Relaxed structures from a DFT study of these cases:
- a 2-atom Mg cluster on bare ZrN(100)
- a single Mg adatom on bare ZrN(100)
- a 3-atom Mg cluster on bare ZrN(100)
- a 4-atom Mg cluster on bare ZrN(100)
- a 5-atom Mg cluster on bare ZrN(100)
- a 6-atom Mg cluster on bare ZrN(100)

They can include metastable forms and reference structures, such as a clean host or a free molecule. Learned potentials proposed many of the starting structures, and made any amorphous part.

A slab (Mg6N52Zr52, net moment 0.2 μB), relaxed in RPBE with the first 52 atoms held:
110
Lattice="11.6696 0 0 0 11.6696 0 0 0 25.4" pbc="T T F"
N 0 0 2
Zr 2.244 0.449 2
N 4.488 0.898 2
Zr 6.732 1.346 2
N 8.977 1.795 2
Zr 11.221 2.244 2
N 1.795 2.693 2
Zr 4.04 3.142 2
N 6.284 3.591 2
Zr 8.528 4.04 2
N 10.772 4.488 2
Zr 1.346 4.937 2
N 3.591 5.386 2
Zr 5.835 5.835 2
N 8.079 6.284 2
Zr 10.323 6.732 2
N 0.898 7.181 2
Zr 3.142 7.63 2
N 5.386 8.079 2
Zr 7.63 8.528 2
N 9.874 8.977 2
Zr 0.449 9.425 2
N 2.693 9.874 2
Zr 4.937 10.323 2
N 7.181 10.772 2
Zr 9.425 11.221 2
Zr 0 0 4.289
N 2.244 0.449 4.289
Zr 4.488 0.898 4.289
N 6.732 1.346 4.289
Zr 8.977 1.795 4.289
N 11.221 2.244 4.289
Zr 1.795 2.693 4.289
N 4.04 3.142 4.289
Zr 6.284 3.591 4.289
N 8.528 4.04 4.289
Zr 10.772 4.488 4.289
N 1.346 4.937 4.289
Zr 3.591 5.386 4.289
N 5.835 5.835 4.289
Zr 8.079 6.284 4.289
N 10.323 6.732 4.289
Zr 0.898 7.181 4.289
N 3.142 7.63 4.289
Zr 5.386 8.079 4.289
N 7.63 8.528 4.289
Zr 9.874 8.977 4.289
N 0.449 9.425 4.289
Zr 2.693 9.874 4.289
N 4.937 10.323 4.289
Zr 7.181 10.772 4.289
N 9.425 11.221 4.289
N 4.488 0.897 6.634
Zr 8.524 4.027 6.609
Zr 1.35 4.925 6.608
Zr 5.832 5.832 6.61
N 8.077 6.282 6.643
Zr 10.323 6.727 6.607
N 0.9 7.177 6.64
Zr 3.145 7.638 6.61
Zr 7.621 8.538 6.608
N 9.873 8.979 6.636
Zr 0.457 9.434 6.614
Zr 9.421 11.229 6.617
N 0 0.002 6.662
Zr 2.245 0.449 6.655
Zr 6.74 1.347 6.669
N 8.978 1.796 6.67
Zr 11.218 2.238 6.678
N 1.796 2.694 6.666
Zr 4.041 3.137 6.664
N 6.284 3.591 6.673
N 10.771 4.483 6.675
N 3.591 5.385 6.675
N 5.383 8.083 6.679
N 2.697 9.877 6.677
Zr 4.936 10.329 6.664
N 7.179 10.771 6.675
Zr 8.083 6.291 8.832
Zr 0.89 7.177 8.833
Zr 9.875 8.959 8.828
N 2.236 0.443 8.911
Zr 4.49 0.903 8.906
N 6.747 1.35 8.95
Zr 8.981 1.801 8.939
Zr 1.788 2.718 8.937
N 4.041 3.152 8.943
Zr 6.297 3.623 8.933
N 8.524 4.066 8.926
Zr 10.763 4.516 8.892
N 1.337 4.963 8.945
Zr 3.583 5.417 8.892
Zr 5.395 8.058 8.899
Zr 2.675 9.839 8.938
N 4.931 10.324 8.939
Zr 7.205 10.751 8.942
N 9.427 11.182 8.938
Zr 11.651 11.623 8.916
N 11.232 2.245 8.969
N 5.848 5.856 8.976
N 10.321 6.726 9.002
N 3.13 7.613 8.978
N 7.645 8.513 8.964
N 0.437 9.402 8.977
Mg 2.246 0.481 11.239
Mg 11.147 2.041 11.247
Mg 4.092 2.999 11.245
Mg 4.905 10.49 11.247
Mg 6.742 1.349 11.272
Mg 4.52 0.917 13.61

A slab (Mg6N52Zr52), relaxed in PBEsol with the first 52 atoms held:
110
Lattice="11.6696 0 0 0 11.6696 0 0 0 25.4" pbc="T T F"
N 0 0 2
Zr 2.244 0.449 2
N 4.488 0.898 2
Zr 6.732 1.346 2
N 8.977 1.795 2
Zr 11.221 2.244 2
N 1.795 2.693 2
Zr 4.04 3.142 2
N 6.284 3.591 2
Zr 8.528 4.04 2
N 10.772 4.488 2
Zr 1.346 4.937 2
N 3.591 5.386 2
Zr 5.835 5.835 2
N 8.079 6.284 2
Zr 10.323 6.732 2
N 0.898 7.181 2
Zr 3.142 7.63 2
N 5.386 8.079 2
Zr 7.63 8.528 2
N 9.874 8.977 2
Zr 0.449 9.425 2
N 2.693 9.874 2
Zr 4.937 10.323 2
N 7.181 10.772 2
Zr 9.425 11.221 2
Zr 0 0 4.289
N 2.244 0.449 4.289
Zr 4.488 0.898 4.289
N 6.732 1.346 4.289
Zr 8.977 1.795 4.289
N 11.221 2.244 4.289
Zr 1.795 2.693 4.289
N 4.04 3.142 4.289
Zr 6.284 3.591 4.289
N 8.528 4.04 4.289
Zr 10.772 4.488 4.289
N 1.346 4.937 4.289
Zr 3.591 5.386 4.289
N 5.835 5.835 4.289
Zr 8.079 6.284 4.289
N 10.323 6.732 4.289
Zr 0.898 7.181 4.289
N 3.142 7.63 4.289
Zr 5.386 8.079 4.289
N 7.63 8.528 4.289
Zr 9.874 8.977 4.289
N 0.449 9.425 4.289
Zr 2.693 9.874 4.289
N 4.937 10.323 4.289
Zr 7.181 10.772 4.289
N 9.425 11.221 4.289
Zr 8.525 4.027 6.548
Zr 1.35 4.925 6.547
Zr 5.834 5.831 6.549
Zr 10.322 6.727 6.545
Zr 3.144 7.639 6.548
Zr 7.621 8.538 6.547
N 11.668 0.001 6.596
Zr 2.244 0.449 6.59
N 4.489 0.897 6.568
Zr 6.739 1.347 6.6
N 8.978 1.795 6.607
Zr 11.219 2.238 6.609
N 1.796 2.694 6.598
Zr 4.041 3.136 6.598
N 6.285 3.591 6.607
N 10.771 4.485 6.609
N 3.591 5.386 6.608
N 8.078 6.282 6.584
N 0.898 7.177 6.581
N 5.384 8.081 6.611
N 9.873 8.979 6.579
Zr 0.457 9.434 6.552
N 2.696 9.877 6.611
Zr 4.936 10.329 6.598
N 7.18 10.771 6.61
Zr 9.421 11.23 6.554
Zr 8.083 6.29 8.73
Zr 0.891 7.176 8.73
Zr 9.875 8.962 8.727
N 2.233 0.442 8.811
Zr 4.49 0.903 8.783
N 6.751 1.35 8.844
Zr 8.981 1.8 8.815
Zr 1.788 2.719 8.812
N 4.04 3.157 8.842
Zr 6.301 3.625 8.812
N 8.525 4.069 8.821
Zr 10.763 4.518 8.777
N 1.337 4.966 8.835
Zr 3.582 5.419 8.774
Zr 5.395 8.055 8.78
N 7.645 8.512 8.85
Zr 2.671 9.836 8.815
N 4.932 10.318 8.837
Zr 7.21 10.75 8.819
N 9.428 11.179 8.829
Zr 11.649 11.62 8.795
N 11.232 2.248 8.861
N 5.847 5.857 8.859
N 10.321 6.726 8.874
N 3.13 7.612 8.86
N 0.436 9.401 8.86
Mg 2.261 0.488 11.042
Mg 11.19 2.053 11.046
Mg 4.091 2.98 11.047
Mg 4.895 10.509 11.045
Mg 6.704 1.339 11.07
Mg 4.495 0.915 13.333
